Computed values

a (0001)-oriented dhcp aluminum surface (P6₃/mmc) (7.1 Å thick layer) was studied in DFT-PBEsol, where its density of states within about 0.2 eV of the Fermi level equals 0.380 states/eV per atom.